Computed values

Task: estimate the RPBE on r2SCAN+rVV10 geometries result for a shorted capacitor of polar (Pca21) Hf0.5Zr0.5O2 (001) between Ni(110) electrodes (8 cation planes thick, ordered alloy, fcc Ni strained to fit the film, abrupt single-domain model, polarization counted from cubic fluorite) (remark: the same calculation in HSE06 missed its lab check).
Answer: Schottky barrier for holes ΦBp (P toward the contact) 1.70 eV